DFT results

Calculations on the reaction O-[C3H9Si]* + Ru(EtCp)2 → O-Ru(EtCp)* + [C3H9Si]EtCp (Ru(EtCp)2 = bis(ethylcyclopentadienyl)ruthenium) at a full inhibitor layer of (dimethylamino)trimethylsilane (bound by SiMe3(NMe2) + H* → SiC3H9* + C2H7N; 2.8 per nm²), less one molecule per cell, on amorphous SiO2 with 4.1 OH per nm² (1.45 nm² cell) with optB88-vdW//r2SCAN+rVV10 (remark: not checked against measurements; a higher saddle may lie on the way; from a constrained structure, not a true saddle; one patch of a glass that a learned potential made; the slab has a lower form) yield a transition-state energy relative to the separated reactants of 2.83 eV and a reaction barrier from the adsorbed state of 3.86 eV.